Calculated properties

r2SCAN + Landauer transport run on Al-doped Σ13 (431)[-111] symmetric tilt GB in fcc Cu, dopant on Cu site, 3.07 dopant atoms/nm² (remark: this method missed its lab check on pure metals' clean boundaries; may not be converged) finished: specific resistance added to the clean boundary's = 0.042 fΩ m², specific resistance = 0.183 fΩ m², mean electron reflection probability = 17.5 %, Landauer conductance per area = 0.9545 ×10¹⁵ S/m²
LAK + Landauer transport run on C-decorated Σ13(510)/[001] STGB in bcc-Mo, interstitial solute, 3.95×10¹⁴ atoms/cm² (remark: the same calculation in r2SCAN missed its lab check on pure metals' clean boundaries; may not be converged) finished: specific resistance added to the clean boundary's = 0.343 fΩ m², specific resistance = 0.968 fΩ m², mean electron reflection probability = 53.6 %, Landauer conductance per area = 0.5538 ×10¹⁵ S/m²
LAK + Landauer transport run on Ag at the (10-11)[1-210] symmetric tilt boundary in hexagonal close-packed Ru, dopant on Ru site, 7.6 dopant atoms/nm² (remark: the same calculation in r2SCAN missed its lab check on pure metals' clean boundaries; may not be converged) finished: specific resistance added to the clean boundary's = 0.386 fΩ m², specific resistance = 0.674 fΩ m², mean electron reflection probability = 52.3 %, Landauer conductance per area = 0.7763 ×10¹⁵ S/m²